compound; space group; case; functional; remark; result
reaction 1/3 [CuCl]3(g) + 1/2 SiH4(g) → Cu(s) + 1/2 SiCl2(g) + H2(g); -; -; r2SCAN+rVV10//rev-vdW-DF2; this method missed its lab check, putting depositions too far uphill; "electronic reaction energy -0.30 eV; reaction free energy with each gas at 1 bar (200 °C) -0.70 eV; reaction free energy with each gas at 1 bar (300 °C) -0.77 eV; reaction free energy with each gas at 1 bar (400 °C) -0.85 eV"
HfZrO4; Pc; C on O's site next to Sc on Hf's site, polar orthorhombic phase, Hf and Zr in alternate (001) planes, charge +2, spin 1/2, on the O site with 1 Hf and 2 Zr at a mean 2.11 Å, about C1 symmetry, nucleus: O with 1 C at 1.36 Å, 1 Sc at 2.17 Å, 1 Hf at 2.21 Å and 1 Zr at 2.60 Å, 1.36 Å from the atom with the most spin; DD-PBE0 on HSE06 geometries; -; "isotropic ¹⁷O hyperfine coupling a -12.0 MHz; axial ¹⁷O hyperfine coupling b (A∥ = a + 2b) -19.4 MHz; quadrupole coupling eQVzz/h of ¹⁷O -7.31 MHz; net spin on the atom (in its Voronoi cell) 0.112 electrons"
N-for-O substitution in amorphous Ga-Zn oxide with 5 Ga to every 1 Zn; -; on a threefold O site with Ga (1.81, 1.92 Å) and Zn (2.02 Å) neighbors in the defect-free host, Fermi energy at the conduction band edge, with respect to ½N2 and ½O2; DD-PBE0; "a learned potential made the glass; not checked against measurements, and a related check on crystals missed; one site in one model"; "formation energy (charge +1) 6.63 eV; formation energy (charge -1) 2.41 eV"
O vacancy with 2 H added, near the interface between amorphous HfO2 and the amorphous SiO2 beneath it (model 2); -; z = 1.0 Å into amorphous HfO2, with z = 0 at interface 1; HSE06; "one site in one model; the passivant doesn't stay bonded at the defect; this method missed its lab check"; isotropic Hf-177 hyperfine coupling of the atom with the most spin (charge state +3) 626.7 MHz